Simulation summary

Crystal & Space group & System & Theory & Remark & Formation energy E$_{f}$ [eV] \\
\hline
LaYAsSb & R3m & neutral Y-on-La antisite, 28-atom cell, from the pure elements & vdW-DF-C09 & doubtful: it includes the strain energy of another functional's geometry & 0.17 \\
Co$_{5}$Se$_{8}$ & I$\bar{4}$m2, No. 119 & neutral interstitial Se, 26-atom cell, Co-rich & r2SCAN+rVV10 & doubtful: it includes the strain energy of another functional's geometry & 2.59 \\
IrAsTe & Pmn21 & neutral Ir-on-Te antisite, 24-atom cell, from the pure elements & PET-OMat-S (machine-learned potential) & - & 2.54 \\
RhCuCa$_{3}$O$_{6}$ & C2/c, No. 15 & neutral Li in an interstitial position, 44-atom cell, from the pure elements & MACE-MPA-0 (machine-learned potential) & - & -1.28 \\